Calculations on the TmNi4In(100) surface (F-43m) (half a layer of Tm termination above 2 Ni) with r²SCAN yield an outward relaxation of surface Tm atoms relative to the slab center of -0.26 angstrom.

With r²SCAN, we obtain for the KBi2CuS4(110) surface (Cmc21) (S termination above K) an outward relaxation of surface S atoms relative to the slab center of -0.06 angstrom.

Calculations on the hexagonal YPdAl(10-10) surface (P-62m) (Y termination above Pd) with r²SCAN yield an outward relaxation of surface Y atoms relative to the slab center of -0.18 angstrom.

With r²SCAN, we obtain for the (100) surface of AuO (C2/c) (ending in half a plane of Au over O) an outward relaxation of surface Au atoms relative to the slab center of -0.61 angstrom.

With r2SCAN+U, we obtain for the IrV3O9(001) surface (C2/c) (half a layer of IrO termination above O) an outward relaxation of surface O atoms relative to the slab center of -0.72 angstrom and an outward relaxation of surface Ir atoms relative to the slab center of -0.89 angstrom.

With r²SCAN, we obtain for the yttrium orthosilicate(100) surface (P21/c) (O termination above YO) an outward relaxation of surface O atoms relative to the slab center of -0.08 angstrom.

Calculations on the BaSrSi(101) surface (Pnma) (Ba termination above Si) with r²SCAN yield an outward relaxation of surface Ba atoms relative to the slab center of 0.21 angstrom.

Calculations on the Ba3BiO(100) surface (Pm-3m) (half a layer of Ba2O termination above BaBi) with r2SCAN+rVV10 yield an outward relaxation of surface O atoms relative to the slab center of -0.22 angstrom.

Calculations on the BaCaSi(001) surface (Pnma) (Ba termination above Si) with r²SCAN yield an outward relaxation of surface Ba atoms relative to the slab center of 0.17 angstrom.

Calculations on the omega-phase zirconium(0001) surface (half a layer of Zr termination above 2 Zr) with r²SCAN yield an outward relaxation of surface Zr atoms relative to the slab center of -0.30 angstrom.

Calculations on the (100) surface of RuPS (P21/c) (ending in S over Ru) with r²SCAN yield an outward relaxation of surface S atoms relative to the slab center of -0.06 angstrom.

Calculations on the Hf2PdSb3(100) surface (P-4m2) (half a layer of HfSb2 termination above HfPdSb) with r²SCAN yield an outward relaxation of surface Hf atoms relative to the slab center of -0.39 angstrom.

With r2SCAN+rVV10, we obtain for the Ge4Te3S(001) surface (P2/c) (Ge termination above Ge and Te3S) an outward relaxation of surface Ge atoms relative to the slab center of -0.32 angstrom.

With r²SCAN, we obtain for the (001) facet of Ag2VO2(AsO4) (P-1) (half a layer of O termination above Ag) an outward relaxation of surface O atoms relative to the slab center of 0.24 angstrom.

Calculations on the (100) surface of UAsP (P4/nmm) (ending in UAsP over UAsP) with r²SCAN yield an outward relaxation of surface U atoms relative to the slab center of -0.20 angstrom, an outward relaxation of surface P atoms relative to the slab center of -0.06 angstrom and an outward relaxation of surface As atoms relative to the slab center of -0.14 angstrom.

Calculations on the BaCa2V2O8(01-15) surface (R-3) (O termination above O and O) with r²SCAN yield an outward relaxation of surface O atoms relative to the slab center of -0.30 angstrom.

Calculations on the C4H6AgN3(100) surface (I-42d) (2 H termination above NH2 (out of C2NH2), 2 C, 2 C (out of C2NH2) and 2 H) with r2SCAN+rVV10 yield an outward relaxation of surface H atoms relative to the slab center of -0.33 angstrom.

With r²SCAN, we obtain for the La6N3SeS2(001) surface (C2/m) (half a layer of N termination above La and S) an outward relaxation of surface N atoms relative to the slab center of -0.67 angstrom.

Calculations on the Tm2Mo2C3(001) surface (C2/m) (Tm termination above C) with r²SCAN yield an outward relaxation of surface Tm atoms relative to the slab center of -0.12 angstrom.

With r2SCAN+rVV10, we obtain for the Ba5Hf4S13(001) surface (I4/mmm) (S termination above Ba) an outward relaxation of surface S atoms relative to the slab center of 0.01 angstrom.

With r2SCAN+U, we obtain for the (111) surface of CrWO4 (Cmmm) (ending in 2 O over CrW) an outward relaxation of surface O atoms relative to the slab center of -0.05 angstrom.

With r²SCAN, we obtain for the copper germanate(100) surface (P21/c) (half a layer of O termination above half a layer of Ge, half a layer of O and O) an outward relaxation of surface O atoms relative to the slab center of -0.12 angstrom.

Calculations on the La(CN2)F(010) surface (Cmcm) (F termination above La, 2 N and 2 C) with r²SCAN yield an outward relaxation of surface F atoms relative to the slab center of -0.28 angstrom.

With r²SCAN, we obtain for the TbZnSn(10-10) surface (P63/mmc) (0.5 Tb (out of 2 Tb) termination above Zn (out of ZnSn), Sn (out of ZnSn), 1.5 Tb (out of 2 Tb) and ZnSn) an outward relaxation of surface Tb atoms relative to the slab center of -0.28 angstrom.

Calculations on the potassium hydride(110) surface (Fm-3m) (KH termination above KH) with r²SCAN yield an outward relaxation of surface K atoms relative to the slab center of -0.11 angstrom and an outward relaxation of surface H atoms relative to the slab center of -0.16 angstrom.

With r²SCAN, we obtain for the (100) surface of Ba3LaPt2O9 (C2/c) (ending in 2 O over O) an outward relaxation of surface O atoms relative to the slab center of -0.38 angstrom.

Calculations on the pyroxene SrCoGe2O6(11-1) surface (SrO termination above O) with r2SCAN+U yield an outward relaxation of surface O atoms relative to the slab center of -0.09 angstrom and an outward relaxation of surface Sr atoms relative to the slab center of -0.10 angstrom.

Calculations on the A15 Ta3Au(110) surface (Pm-3n) (half a layer of Au termination above Ta) with r²SCAN yield an outward relaxation of surface Au atoms relative to the slab center of -0.24 angstrom.

Calculations on the (100) surface of Ta4Rh5 (I4/mmm) (ending in half a plane of Ta2Rh over 2 Rh) with r²SCAN yield an outward relaxation of surface Ta atoms relative to the slab center of -0.28 angstrom and an outward relaxation of surface Rh atoms relative to the slab center of -0.04 angstrom.

Calculations on the KHTeOF4(001) surface (P21) (F termination above TeF) with r²SCAN yield an outward relaxation of surface F atoms relative to the slab center of -0.11 angstrom.

With r²SCAN, we obtain for the SrNi2P4(010) surface (Fddd) (2 P termination above SrNi2) an outward relaxation of surface P atoms relative to the slab center of 0.07 angstrom.

With r²SCAN, we obtain for the (110) surface of AgMnS2 (C2/m) (ending in S over AgMn) an outward relaxation of surface S atoms relative to the slab center of 0.07 angstrom.